Calculated properties

compound & space group & case & functional & result \\
\hline
TiNbO$_{4}$ & I-4m2 & - & MS2 & net magnetic moment 0.1 μB per atom \\
GaAl$_{5}$As$_{6}$ & Pmm2 & C replacing As (C$_{\mathrm{As}}$) (site 1 of 4), 1-in-12 replacement & r2SCAN & substitution energy 2.5 eV \\
Pb$_{4}$S$_{2}$SeTe & C2/m & (1 0 0)-oriented surface, film thickness 7.0 Å & PW91 & computed band gap 0.5 eV \\
platinum digermanide (PtGe$_{2}$) & Pnnm & (1 0 0)-oriented surface, film thickness 5.8 Å & PBE & density of states within about 0.2 eV of the Fermi level 0.592 states/eV per atom \\